Computed values

Calculations on O₄VZr in P2/c, No. 13 (start: r²SCAN) with spin-polarised G₀W₀@r²SCAN yield a margin from the conduction edge up to the lowest empty d level by G0W0 from r2SCAN of 0.00 eV.